| Crystal | Symmetry | Case | Theory | Remark | Interaction energy of the pair (negative for attraction) [eV] |
|---|---|---|---|---|---|
| Mg6Cd15Sb2Te19 | P1 | far pair | r2SCAN+D3(BJ) | doubtful: it includes the strain energy of another functional's geometry | 0.507 |